{"compound": "ordered Sn₀.₂₅Ge₀.₅Si₀.₂₅", "space_group": "Cm", "system": "Cm ordered phase, 50% dissimilar pairs", "method": "DFT-LDA", "energy relative to the Cm ordering with 62% unlike pairs [meV per atom]": 9.015}